DFT results

LAK on r2SCAN geometries gives an O atom (bonded to 3 Ga; 3.29 Å from the defect) at interstitial H (charge -1; as H on metal; nearest metals Ga at 1.5 Å, Ga at 3.0 Å, Ga at 3.1 Å, Ga at 3.1 Å and Ga at 3.2 Å) in glassy Ga2O3 (remark: such values missed their lab check; a learned potential made the glass; usually not the lowest form at this charge) a C_Q(¹⁷O) of 5.59 MHz. r2SCAN predicts that wurtzite GaN with Y on 33.3% of the cation sites ((0001) film at 0% biaxial strain, one quasi-random Ga32Y16N48 cell) (remark: not checked against measurements) has an a-axis length of 3.405 Å and a unit-cell dimension along the c axis of 5.314 Å. r2SCAN gives Al/Nb-codoped HfO2 in the antipolar Pbca phase, 12.5 cation% Al and 12.5 cation% Nb (stress-free, Hf24Al4Nb4O64 SQS supercell, one configuration) (remark: not checked against measurements) a calculated E_g (counting any defect levels) of 3.26 eV. B2GP-PLYP-D3(BJ)//ωB97X-D3(BJ) predicts that the gas-phase dissociative electron attachment e⁻ + SnCl4(SMe2) → SnCl3(SMe2)⁻ (as loosely held pieces) + Cl (remark: not checked against measurements) has a thermodynamic energy threshold E_thr at 0 K of -0.42 eV. HSE06-D3(BJ)//r2SCAN+rVV10 predicts that the reaction OH* + aniline → NHPh* + H2O on amorphous MoO3 with 4.1 OH per nm² (a model of molybdenum's native oxide) (1.46 nm² cell) (remark: r2SCAN+rVV10 missed its lab check on barriers; one patch of a glass that a learned potential made) has a TS energy relative to separated reactants of 0.42 eV. r2SCAN-D4/SMD//B3LYP-D4 with no outer waters predicts that the aqueous conversion of [Bi(SO4)(H2O)6]⁺ (capped trigonal prismatic, singlet, ligand bound by 1 sulfuryl O) to [Bi(SO4)(H2O)7]⁺ (dodecahedral, singlet, ligand bound by 1 sulfuryl O) (balanced by liquid water; ligand, in any protonation state: sulfate) (remark: not checked against measurements) has a standard Gibbs free energy change at 25 °C of -0.1 kJ/mol. RPBE on rescaled r2SCAN geometries predicts that the point defect C_{i} in CuAl2 in I4/mcm, no. 140 (minimum-energy position, CN = 4 (C–Al), via dissociation of CH4 into dissolved C and free H2) (remark: not checked against measurements) has an energy of solution ΔE_sol (ZPE not included) of 2.58 eV and a heat of solution with the ZPE correction calculated in r2SCAN of 2.04 eV. HSE06 predicts that the point defect Cr_{Ga} in wurtzite GaN has a shortest Cr–N separation, defect charge +1 of 1.87 Å, a Cr dopant offset from the lattice site at q = +1 of 0.03 Å, a shortest Cr–N separation, defect charge 0 of 1.95 Å, a Cr dopant offset from the lattice site at q = 0 of 0.05 Å, a shortest Cr–N separation, defect charge -1 of 2.05 Å and a Cr dopant offset from the lattice site at q = -1 of 0.02 Å. r2SCAN gives one N atom replacing one O atom in amorphous In-Ga-Zn oxide (In:Ga:Zn atomic ratio 4:2:3) (Q = 0, N coordination: 1 × Ga at 1.89 Å, 2 × In at 2.12, 2.16 Å) (remark: a learned potential made the glass) a Bader effective charge of that N of -1.16 e. a collision-limit estimate on ωB97M-V//PBE0-D3(BJ) predicts that the gas-phase reaction Hf(MeCp)(OH)3 → Hf(MeCp)(OH)2 + OH (remark: not checked against measurements) has a log10 of an upper bound on the high-pressure rate constant in s⁻¹ at 200 °C of -39.1, a log10 of an upper bound on the high-pressure rate constant in s⁻¹ at 300 °C of -29.2 and a log10 of an upper bound on the high-pressure rate constant in s⁻¹ at 400 °C of -22.2. transition-state theory on RPBE with r2SCAN+rVV10's prefactor gives a single Mo adatom on a (1×1) Mo monolayer on Ru(0001) (remark: not checked against measurements; the added element's arrangement is assumed) a Γ_hop per path in the easiest direction at 25 °C of 1.3e+07 s⁻¹, a Γ_hop per path in the easiest direction at 100 °C of 1.5e+08 s⁻¹, a Γ_hop per path in the easiest direction at 250 °C of 2.5e+09 s⁻¹ and a Γ_hop per path in the easiest direction at 400 °C of 1.2e+10 s⁻¹. rev-vdW-DF2 predicts that splitting of RhCl(CO)2* into RhCl(CO)* and CO* on the (111) face of rhodium with preadsorbed chlorine at 6.0 × 10¹⁴ cm⁻² (A = 1.01 nm²) (remark: this method missed its lab check on clean surfaces' barriers; an adsorbed state may be short-lived) has an energy barrier for the surface reaction from the adsorbed initial state of 0.50 eV. PBEsol (partly with r2SCAN force constants) + T-matrix and Boltzmann transport predicts that the point defect In_{Si} in beta-Si3N4 (q = -3, In relaxed off-site to a vacancy–interstitial-like geometry, no electron–phonon scattering, defect density 1e20 cm⁻³) (remark: the same calculation in r2SCAN missed its lab check on dopants that give free carriers; this method makes the pure crystal's conductivity far too high) has an avg. phonon-defect scattering rate (ΔM only, f = 2 THz) of 2.0 ns⁻¹, an avg. phonon-defect scattering rate (ΔM only, f = 3 THz) of 18 ns⁻¹, an avg. phonon-defect scattering rate (ΔM only, f = 4 THz) of 73 ns⁻¹, an avg. phonon-defect scattering rate (ΔM only, f = 6 THz) of 160 ns⁻¹, an avg. phonon-defect scattering rate (ΔM only, f = 8 THz) of 80 ns⁻¹ and an avg. phonon-defect scattering rate (ΔM only, f = 12 THz) of 61 ns⁻¹. PBEsol gives the tetragonal (P42/nmc) phase of HfO2 doped with Ba on 3.12% of cation sites, with 1.56% of the O sites vacant for charge compensation (stress-free, Hf31BaO63 SQS supercell, one configuration) (remark: not checked against measurements; the tetragonal cell is distorted, and is tetragonal only on average) an average high-frequency dielectric constant ε_∞ of 5.15. r2SCAN predicts that an In atom (bonded to 6 O; to 5 O without the defect; 2.51 Å from the defect) at interstitial H (charge -1; as a hydroxyl; nearest metals Ga at 2.4 Å, In at 2.5 Å, In at 2.7 Å, In at 2.9 Å and In at 3.1 Å) in glassy InGaZnO4 (remark: not checked against measurements; a learned potential made the glass; metals trap two of the electrons, and in HSE06 such forms are almost never as stable as charge +1; includes a lasting rearrangement of the glass; without the cell's charged background, about 0.2 eV higher per unit of positive charge; with the core hole its sign may differ) has an initial-state In 1s core-level shift (CLS) from the mean In binding energy in the defect-free film of 0.22 eV and an initial-state In 1s core-level binding energy shift relative to the same atom in the defect-free structure of -0.04 eV. r2SCAN+rVV10 gives the etch step *AlF + *NH + HF(g) + HF(g) → *AlF-F + *NH-H + HF(g) (HF splitting its H-F bond over AlF and NH, with a second HF as the proton's relay) on (10-10) face of AlN with one F adsorbed on each topmost Al site and one H on each topmost N site (in-plane cell area of 0.93 nm²) (remark: not checked against measurements) a reaction barrier measured from the adsorbed initial state of 2.04 eV, a barrier height relative to the separated reactants of 0.93 eV and a reverse activation barrier with respect to the adsorbed final state of 0.39 eV. r2SCAN predicts that a Zn atom (bonded to 4 O; 3.35 Å from the defect) at an O vacancy (charge +2; the missing O was bonded to 3 Ga; nearest metals Ga at 1.7 Å, Ga at 1.9 Å, Zn at 3.1 Å, Zn at 3.3 Å and Ga at 3.4 Å) in non-crystalline In–Ga–Zn oxide with [In]:[Ga]:[Zn] = 1:3:2 (remark: not checked against measurements; a learned potential made the glass; includes a lasting rearrangement of the glass; without the cell's charged background, about 0.2 eV higher per unit of positive charge; with the core hole its sign may differ) has an initial-state Zn 1s core-level shift (CLS) from the mean Zn binding energy in the defect-free film of 0.07 eV and an initial-state Zn 1s core-level binding energy shift relative to the same atom in the defect-free structure of 0.11 eV. PBEsol on r2SCAN+rVV10 geometries predicts that a t-ZrO2 (100) slab in vacuum (P42/nmc, 8 cation layers) (indexed with a = 3.6 Å, b = 3.6 Å, c = 5.2 Å, clean slab biaxially strained by +3%) (remark: not checked against measurements; the film left that phase as it relaxed, and what it became depends on the search) has a surface excess energy per unit area, averaged over both sides and referenced to the equally strained crystal of 1.173 J m-2, a formation energy from unstrained monoclinic (P21/c) bulk of 501.0 meV per cation and an unsigned vacuum potential jump ΔV_vac between opposite faces of 0.00 eV. r2SCAN+rVV10 gives the band of the up-and-down vibration of H bonded to three W (mixed with the in-plane vibration of H bonded to three W; one mode per cell) at the reacting site before the step Cl* + H* → HCl (earlier: HCl dissociates at a bond to H) on pristine W(110) (simulation cell of 1.1 nm²) (remark: such values missed their lab check in r2SCAN+rVV10) an ω_harm of 1238 cm⁻¹ and a harmonic vibrational frequency upon H-to-D isotopic substitution of 876 cm⁻¹. r2SCAN+rVV10 predicts that CHF3 adsorbed on hydroxylated α-Al2O3(0001), with 15.3 bridging OH per nm² (coverage 0.73 per nm², intact) (remark: not checked against measurements) has an electronic adsorption energy ΔE_ads, exothermic negative of -0.41 eV. HISS gives the point defect Hf_{i} in m-HfO2 (spin-polarized, total moment 0 μB at charge state +4 and 1 μB at charge state +3) (remark: an unsure charge correction; such values missed their lab check) a reorganisation energy λ for q = +4, starting at the q = +3 equilibrium geometry of 0.90 eV, a Huang-Rhys parameter for charge state +4, from the relaxed geometry of charge state +3 of 20, a ħω_eff, charge state q = +4, along the +4/+3 configuration coordinate of 38 meV, a reorganisation energy λ for q = +3, starting at the q = +4 equilibrium geometry of 0.91 eV, a Huang-Rhys parameter for charge state +3, from the relaxed geometry of charge state +4 of 20 and a ħω_eff, charge state q = +3, along the +4/+3 configuration coordinate of 38 meV. r2SCAN+rVV10 gives the reaction C (second layer) + Si (top layer) → C (top layer) + Si (second layer) (direct exchange between the top two layers; the two bonded atoms swap places directly, with no adatom or vacancy to help) on clean silicon (001) 2×1 surface under an equibiaxial in-plane strain of +1.5% (surface supercell of 2.44 nm²) (remark: not checked against measurements) an energy of reaction of -0.80 eV. harmonic transition-state theory on RPBE//rev-vdW-DF2 gives the surface reaction MoF6* + B* ⟶ MoF5* + BF* on the Mo(110) slab (remark: an adsorbed state has a lower form, perhaps behind a barrier; further bonds break past the saddle) a log10 of the forward rate constant in s⁻¹ at 200 °C, per site at unit coverages of 6.9, a log10 of the forward rate constant in s⁻¹ at 300 °C, per site at unit coverages of 8.1 and a log10 of the forward rate constant in s⁻¹ at 400 °C, per site at unit coverages of 8.9. transition-state theory on HSE06-D3(BJ)//r2SCAN+rVV10 predicts that the reaction MoCl5 → MoCl4* + Cl* at a full inhibitor layer of (dimethylamino)trimethylsilane (bound by SiMe3(NMe2) + H* → SiC3H9* + C2H7N; 2.7 per nm²) on amorphous WO3 with 4.1 OH per nm² (a model of tungsten's native oxide) (1.46 nm² cell, gas at 10 Pa) (remark: not checked against measurements; a higher saddle may lie on the way; an unconfirmed saddle; one patch of a glass that a learned potential made; with estimated vibrations) has an Arrhenius E_a of the reaction from the adsorbed state at 400 °C of 1.03 eV, a decadic logarithm of the rate coefficient in s⁻¹ for reaction out of the adsorbed state at 400 °C of 3.4 and a lg(r_f / s⁻¹) per site, reverse reaction excluded, T = 400 °C of -5.4.